DFT results

r2SCAN+rVV10//rev-vdW-DF2 run on dissociation of adsorbed Ru(CH2CHCHCH2)(CO)3 to adsorbed Ru(CH2CHCHCH2)(CO)2 and CO on the Ru(0001) surface with CH2CHCHCH2 preadsorbed at a coverage of 1.9 nm⁻², slab area 1.59 × 10⁻¹⁴ cm² per cell (remark: the same calculation in rev-vdW-DF2 missed its lab check on clean surfaces' barriers; a ligand is bound by another atom than usual) finished: transition-state energy relative to the adsorbed reactant = 0.63 eV
RPBE//rev-vdW-DF2 run on the reaction Ti(N(CH3)2)3(Cp)* → Ti(CH3NCH2)(N(CH3)2)2(Cp)* + H* on Si-terminated C54-TiSi2(111) precovered with 17.6 Ti per nm², 1.82 nm² cell (remark: the program warned about an electronic state; an adsorbed state may be short-lived) finished: transition-state energy relative to the adsorbed reactant = 0.62 eV
RPBE//rev-vdW-DF2 run on N2O(a) → NO(a) + N(a) on the Rh(111) surface with a preadsorbed oxygen density of 9.9 atoms/nm², slab area 1.01 × 10⁻¹⁴ cm² per cell (remark: the barrier may be far too high, as the path may not begin at the reactant's lowest pose; the layer rearranges into a higher form than its reference, and a lower one may exist; the search may have missed a lower arrangement of the layer; the saddle is mainly another motion than the bond's breaking; the reactant is unbound in this method, so this means little) finished: transition-state energy relative to the adsorbed reactant = 1.83 eV
rev-vdW-DF2 run on the reaction MoOF4* → MoOF3* + F* on Mo(110) precovered with 10.7 CO per nm², 1.12 nm² cell (remark: this method missed its lab check on clean surfaces' barriers; a ligand has nearly left the adsorbed molecule) finished: transition-state energy relative to the adsorbed reactant = 0.38 eV
r2SCAN+rVV10//rev-vdW-DF2 run on reaction Si3H8* → SiH3SiH2* + SiH3* on Ru/Si-terminated CsCl-type RuSi(110) precovered with 7.2 Cl per nm², slab area 0.97 × 10⁻¹⁴ cm² per cell (remark: the same calculation in rev-vdW-DF2 missed its lab check on clean surfaces' barriers; the surface itself rearranges; the layer rearranges into a higher form than its reference, and a lower one may exist; it may split as it lands; only an estimate, as no saddle converged) finished: transition-state energy relative to the adsorbed reactant = 0.68 eV
r2SCAN+rVV10//rev-vdW-DF2 run on Ru(CH3CH(CH2)CH3)F4* → RuF4* + CH3CH(CH2)CH3* on the Al/Ru-terminated RuAl(110) surface (remark: the same calculation in rev-vdW-DF2 missed its lab check; the slab's lower magnetic state isn't used) finished: transition-state energy relative to the adsorbed reactant = 1.57 eV
rev-vdW-DF2 run on ScBr2* → ScBr* + Br* on the Sc/Si-terminated ScSi(010) surface (lattice constants c < a < b) (remark: this method missed its lab check) finished: transition-state energy relative to the adsorbed reactant = 1.13 eV
r2SCAN+rVV10//rev-vdW-DF2 run on SiCl3OCH(CH3)2(ads) → CH3CH(CH3)O(ads) + SiCl3(ads) on mixed-terminated (Si/Ti) Ti5Si3(0001) (remark: the same calculation in rev-vdW-DF2 missed its lab check; run without spin, with rev-vdW-DF2's change with spin added; the program warned about an electronic state; only an estimate, as no saddle converged) finished: transition-state energy relative to the adsorbed reactant = 1.08 eV, E_TS relative to the gas-phase reactant = -1.46 eV